Calculated properties

crystal	space group	case	theory	remark	result
Si (silicon)	Fd-3m, cubic	Se replacing Si at the coherent twin interface with (111) twin plane, charge state 0	HSE06 on r²SCAN geometries (VASP)	not checked against measurements	segregation energy at the site closest to the fault plane (negative = bound) 0.027 eV; segregation energy at the lowest-energy site near the fault (negative = bound) -0.146 eV
Ga2O3 in the amorphous phase	-	O atom (bonded to 3 Ga; 2.68 Å from the defect) at an O vacancy (charge +2; the missing O was bonded to 3 Ga; nearest metals Ga at 2.2 Å, Ga at 2.3 Å, Ga at 2.7 Å, Ga at 3.3 Å and Ga at 3.8 Å)	DFT-r2SCAN	such values missed their lab check; a learned potential made the glass	¹⁷O QCC (C_Q) 5.49 MHz; asymmetry parameter of the nuclear quadrupole interaction 0.27
bare CoSi2(111), ending in a Si-Co-Si trilayer	-	O atom (in OH; bonded to H, and to Si of the surface) of reacted HCOOH (split into OH (on Si) and CHO (on Co and Si)), coverage 0.91 per nm²	r²SCAN+rVV10	other products may be lower	interatomic distance between bonded O and H atoms 0.96 Å; length of the O-Si bond to the substrate 1.66 Å; z − z(top heavy atom of the adsorbate-free surface) 1.7 Å
Ag at the Σ5 (210)[001] symmetric tilt grain boundary in fcc Rh	-	substituting for Rh, 3.1 solute atoms per nm²	r²SCAN + Landauer transport	this method missed its lab check on pure metals' clean boundaries; may not be converged	excess specific resistance relative to the clean boundary 0.102 fΩ m²; RA 0.411 fΩ m²; average probability of electron reflection 49.2 %; ballistic Landauer conductance per unit area 1.197 ×10¹⁵ S/m²
AlN(0001) surface terminated by NH2 on three quarters of the top Al and by NH3 on the remaining quarter	-	reaction N-H* + Ru(dmpd)2 → N-Ru(dmpd)* + Hdmpd (Ru(dmpd)2 = bis(2,4-dimethylpentadienyl)ruthenium), supercell area 1.00 nm², p_gas = 10 Pa	transition-state theory on optB88-vdW//r²SCAN+rVV10	r2SCAN+rVV10 missed its lab check on sticking probabilities; a lower path may exist; the polar slab has an unscreened field	Arrhenius activation energy of the reaction from the adsorbed state at 250 °C 2.48 eV; log10 of the first-order rate constant for reaction of the adsorbed species, in s⁻¹, at 250 °C -11.2; lg(k_rev/s⁻¹), T = 250 °C 7.0; log10 of the reactive sticking probability at 250 °C -21.2
adlayer of Cp on Ni-terminated δ-Ni2Si(100) (axes b < a < c)	-	supercell area of 1.05 nm²	RPBE//rev-vdW-DF2	not checked against measurements; at best metastable in rev-vdW-DF2; a forced packing, past saturation	average formation energy per adsorbate at a coverage of 4.8 nm⁻², relative to gas-phase CH4 and H2 7.62 eV
amorphous indium gallium zinc oxide with an atomic ratio of In:Ga:Zn = 1:1:2	-	O atom (bonded to 1 In, 1 Ga and 1 Zn; to 1 In, 1 Ga and 2 Zn without the defect; 2.82 Å from the defect) at an O vacancy (charge +2; the missing O was bonded to 2 In and 2 Zn; nearest metals Zn at 1.7 Å, In at 2.6 Å, Ga at 3.0 Å, Zn at 3.1 Å and Zn at 3.2 Å)	LAK on r²SCAN geometries	such values missed their lab check; a learned potential made the glass; includes a lasting rearrangement of the glass	¹⁷O QCC (C_Q) 2.99 MHz
an isolated pair of neutral Mn and Ta atoms	-	lowest electronic state found, head-on collision, by centre-of-mass energy	scalar-relativistic PBE0	not checked against measurements; lacks spin-orbit coupling, which matters here	closest-approach distance at 1 eV 1.659 Å; closest-approach distance at 3 eV 1.559 Å; closest-approach distance at 10 eV 1.408 Å; closest-approach distance at 30 eV 1.242 Å; closest-approach distance at 100 eV 1.032 Å
β-silicon nitride	-	N_i, charge +2, spin 1/2, about Cs symmetry, nucleus: N with 3 Si at 1.67 to 1.73 Å, 3.67 Å from the atom with the most spin	PBEsol on HSE06 geometries	-	a_iso(¹⁴N) 3.85 MHz; nitrogen-14 anisotropic hyperfine parameter (A∥ − a)/2 1.58 MHz; ¹⁴N quadrupole coupling constant e²qQ/h -1.97 MHz; Voronoi atomic spin population ρ 0.028 electrons
4H-SiC	P63mc	O on C's site next to interstitial O, 4H polytype, charge 0, C1 but nearly Cs symmetry, local vibrational mode: the highest of 3, an asymmetric Si-O-Si stretch	DFT-r2SCAN	-	fraction of the mode's kinetic energy on the other of the two defect O atoms 0.76; fractional contribution to the mode kinetic energy from a Si neighbour 1.61 Å away from the O of the defect 0.09; fractional contribution to the mode kinetic energy from a Si neighbour 1.62 Å away from the O of the defect 0.08; inclination to the c axis of the motion of the other atom of the defect's oxygen pair 90 degrees
bare ruthenium(0001)	-	reaction Ru(tmm)(CO)3 → C7H5O3Ru* + H* (by C-H scission; Ru(tmm)(CO)3 = tricarbonyl(trimethylenemethane)ruthenium) at a full inhibitor layer of pivalic acid (bound by tBuCOOH → C5H9O2* + ½ H2; 3.8 per nm²), less one molecule per cell,, surface cell area 1.57 nm²	optB88-vdW//r²SCAN+rVV10	not checked against measurements; the inhibitors move aside, over an unknown barrier; the top may be a constrained point on the way into the layer	ETS − E(separated reactants) -0.14 eV; transition-state destabilization by the inhibitor (positive if raised), inhibited minus uninhibited surface at their respective best sites 2.58 eV
gas-phase dissociative attachment (e + Zr(SiH3)4 → SiH3 + Zr(SiH3)3⁻)	-	-	B2GP-PLYP-D3(BJ)//ωB97X-D3(BJ)	not checked against measurements	0 K thermochemical limit for the reaction 0.49 eV
bond-switch-generated a-SiO2 of normal density	-	one Ne atom	rev-vdW-DF2 on r²SCAN+rVV10 geometries	the same calculation in r2SCAN+rVV10 missed its lab check on average over such films; the glass is a bond-switching model; in some cells the top is approximate, as no saddle converged	median permeation barrier over 5 cells (highest point on the lowest-barrier path through the glass, relative to the free gas) 0.26 eV; median diffusion activation energy ED (5 cells, maximum along the most favourable pathway through the glass, measured from the most stable site) 0.35 eV
TiN(111) with a mixed O/OH termination (O:OH = 2:1) filling all sites of the next N layer	-	Ti atom (bonded to 4 Cl, and to O of the surface) of intact adsorbed TiCl4, 1.08 nm⁻² coverage	PBEsol ΔSCF on r²SCAN+rVV10 geometries	its lab check passed, but had no case like this; an idealized termination; its calibration, in a metal, may not carry over; less sure for a transition metal in a compound	Ti 2p3/2 XPS peak position on a Fermi-referenced binding-energy scale calibrated with one measured line 456.01 eV
SiOH adsorbed on Mo(111)	-	-	rev-vdW-DF2	-	d(O_ads–Mo_surf), shortest 2.24 Å; d(Si_ads–Mo_surf), shortest 2.52 Å; length of the O–H bond in the adsorbed state 0.98 Å; length of the O–Si bond in the adsorbed state 1.82 Å
amorphous TiO2 surface bearing 4.1 OH groups per nm²	-	reaction [C4H9S]* + Ru(EtCp)2 → EtCp* + [C4H9S]Ru(EtCp) (Ru(EtCp)2 = bis(ethylcyclopentadienyl)ruthenium) at a full inhibitor layer of butanethiol (bound by BuSH + OH* → C4H9S* + H2O; 2.7 per nm²), supercell area 1.46 nm², p_gas = 10 Pa	transition-state theory on HSE06-D3(BJ)//r²SCAN+rVV10	not checked against measurements; from a constrained structure, not a true saddle; one patch of a glass that a learned potential made; the constraint may raise the top; the products lie above the transition state; the separated products may be too high; with estimated vibrations	log10 of the net rate per site in s⁻¹ at 150 °C, ignoring competing reactions -17.5; log10 of the net rate per site in s⁻¹ at 250 °C, ignoring competing reactions -14.3; log10 of the net rate per site in s⁻¹ at 350 °C, ignoring competing reactions -12.3
WSSe-on-WSe2 bilayer in metal-over-metal AbA CbC stacking (Se-W-S, Se facing WSe2)	-	site order bottom to top, uppercase = anion, coherently strained layers	RPA@PBEsol on r²SCAN+rVV10 geometries	not checked against measurements; sensitive to the layer spacing, which this method didn't relax	ΔE relative to AbA BaB stacking 25.38 meV per unit cell
amorphous InGaO_x (In/Ga = 1/5)	-	O atom (bonded to 1 In and 3 Ga; 3.67 Å from the defect) at interstitial H (charge +1; as a hydroxyl; nearest metals Ga at 2.4 Å, Ga at 2.6 Å, In at 2.7 Å, Ga at 2.9 Å and Ga at 3.6 Å)	LAK on r²SCAN geometries	such values missed their lab check; a learned potential made the glass; the sign means little, as η is near 1	¹⁷O QCC (C_Q) 1.53 MHz
gaseous Rh(NO)⁻	-	doublet, anion of: nitrosylrhodium	ωB97X-D3(BJ)	-	vibrational wavenumber in the harmonic approximation (mode 1 out of 3, lowest first) 250 cm-1; vibrational wavenumber in the harmonic approximation (mode 2 out of 3, lowest first) 729 cm-1; vibrational wavenumber in the harmonic approximation (mode 3 out of 3, lowest first) 1637 cm-1
reactant complex of the gas-phase reaction HfCp2Cl2 + Si(OH)(NH2)3 → Hf(OSi(NH2)3)Cp2Cl + HCl	-	singlet; second reactant: a molecular model of a silanol on nitride; surface modeled: silicon nitride	ωB97X-D3(BJ)	-	S − ΣS(free reactants) at 298 K, 1 bar -182.0 J/(mol K); Hirshfeld charge of the first reactant fragment 0.01 e
intermediate formed when MoF5 undergoes gas-phase ligand exchange with AlCl3 to yield MoClF4 and AlCl2F	-	doublet, with both the old and the new bonds	PBE0-D3(BJ)//ωB97X-D3(BJ) (ωB97X-V for some structures)	not checked against measurements	H − H(separated reactants) at 298 K -143.2 kJ/mol
N_O defect in a-In-Ga-Zn-O with a cation ratio of In:Ga:Zn = 1:3:2	-	original O-site coordination: Ga, Zn and In at 1.84, 1.89 and 2.16 Å, respectively	DD-PBE0	a learned potential made the glass; not checked against measurements, and a related check on crystals missed; a single hole may be bound too weakly; one site in one model; may include the glass's own relaxation	(+1/0) level's depth below the conduction band minimum 2.00 eV; (0/−1) level's depth below the conduction band minimum 1.18 eV; (+1/0) level relative to the valence band maximum 1.92 eV; (0/−1) level relative to the valence band maximum 2.74 eV
lanthanum-doped wurtzite AlN (8.33% of cation sites)	-	(0001) film, εxx = εyy = -1%, single SQS cell (Al44La4N48)	r²SCAN+rVV10	-	mean Born effective charge of Al, ⊥ c 2.57 e; mean transverse (Born) effective charge Z*T of Al for displacement and polarization along c 2.71 e; mean Born effective charge of La, ⊥ c 3.84 e; mean transverse (Born) effective charge Z*T of La for displacement and polarization along c 3.88 e; mean Born effective charge of N, ⊥ c -2.68 e; mean transverse (Born) effective charge Z*T of N for displacement and polarization along c -2.81 e
amorphous SiOCN with 11% H (modelled as Si40O40N18C10H14)	-	reaction Si-N + H2O → Si-OH + H-N of one molecule with one Si-N bond, at one 1.68 Å bond picked for a low transition state, with the attacked Si bonded to 3 O and 1 N, and the leaving N to 1 H and 2 Si at angles of 118° and 125° to the bond, in the product	r²SCAN+rVV10	the glass is a bond-switching model; the attacked bond doesn't fully break	Bader atomic charge Q of the attacked silicon centre 3.24 e; QTAIM charge of the leaving N atom -1.69 e; QTAIM charge of the molecule's O atom -1.42 e; q_Bader(transferred H) 0.46 e